Computed values

When KSiBO₄ (Cm, #8) is calculated with HSE06, the net moment is 0.00 μB/atom.
We ran r²SCAN on Li2SrMn2N2 (I41/amd) and found that its net moment is 0.00 μB/atom.
We ran r²SCAN on PuF₃ (P6₃/mmc, #194) (remark: the magnetic order is undecided) and found that its net moment is 1.25 μB/atom.
We ran r2SCAN+rVV10 on RbBi₂IF₆ (C2/m, #12) and found that its net moment is 0.00 μB/atom.
When MnFeGaGe₂ (P3m1, #156) is calculated with r²SCAN, the net moment is 0.00 μB/atom.
We ran r²SCAN on PbMg₆O₈ (Cmmm, #65) and found that its net moment is 0.00 μB/atom.
When Rh₂Pd₂AuIn₆ (P4/mmm, #123) is calculated with PBE, the net moment is 0.00 μB/atom.
When Ba₃O(CO₄) (C2/m, #12) is calculated with r²SCAN, the net moment is 0.00 μB/atom.
When CsLiMn₂Sb₂ (I4mm, #107) is calculated with HSE06, the net moment is 0.00 μB/atom.
We ran r²SCAN on Lu₂CoGa₈ (P4/mmm, #123) and found that its net moment is 0.00 μB/atom.
When LiVWO₆ (Ama2, #40) is calculated with PBE, the net moment is 0.00 μB/atom.
When Eu2RhPd (Amm2) is calculated with r²SCAN, the net moment is 0.00 μB/atom.